{"compound": "ScGa2AlN4", "space_group": "Pmm2, #25", "method": "N12", "elastic Debye temperature [K]": 607.5}